Q: What does DFT (LDA) give for cubic SrTiO3 (Pm-3m) (+4.5% biaxial strain in the (001) plane, other dimensions held)?
A: The lowest ω_opt(Γ) (< 0 if imaginary) is -256.4 1/cm.

Task: estimate the DFT-PBEsol result for MnSe (P63/mmc) (+1% uniaxial strain along [0001]).
Answer: lowest ω_opt(Γ) (< 0 if imaginary) 99.83 1/cm

Task: estimate the DFT-PBEsol result for HfZr3O8 (I-42m).
Answer: lowest ω_opt(Γ) (< 0 if imaginary) 83.88 1/cm

Task: estimate the PET-OMat-S+D3(BJ) (machine-learned potential) result for orthorhombic InB₃N₃P (No. 25).
Answer: lowest ω_opt(Γ) (< 0 if imaginary) -150.2 1/cm

Task: estimate the DFT-PBE result for CsCl-type NiAl (+4.5% biaxial strain in the (111) plane, other dimensions held).
Answer: lowest ω_opt(Γ) (< 0 if imaginary) 218.9 1/cm

Q: What does MACE-MPA-0 (machine-learned potential) give for tetragonal Zr₂PbSnO₆ (No. 123)?
A: The lowest ω_opt(Γ) (< 0 if imaginary) is -170.7 1/cm.

Q: What does PET-OMat-S (machine-learned potential) give for hexagonal TiIn₂FeO₆ (No. 187)?
A: The lowest ω_opt(Γ) (< 0 if imaginary) is 72.81 1/cm.

Q: What does DFT-PBE give for SrMn2O4 (C2/c)?
A: The lowest ω_opt(Γ) (< 0 if imaginary) is 56.43 1/cm.

Task: estimate the PET-OMat-S (machine-learned potential) result for monoclinic SnIr₃Nb₃GeSi₂ (No. 6).
Answer: lowest ω_opt(Γ) (< 0 if imaginary) 62.73 1/cm

Q: What does MACE-MPA-0 (machine-learned potential) give for tetragonal ZnPbTe₂ (No. 115) (on the lattice of CdZnTe2)?
A: The lowest ω_opt(Γ) (< 0 if imaginary) is -40.35 1/cm.

Task: estimate the MACE-MPA-0+D3(BJ) (machine-learned potential) result for tetragonal PbAl₂SrO₆ (No. 121).
Answer: lowest ω_opt(Γ) (< 0 if imaginary) -133.8 1/cm

Q: What does GFN1-xTB (tight binding) give for In4P2AsSb (Cm)?
A: The lowest ω_opt(Γ) (< 0 if imaginary) is -30.84 1/cm.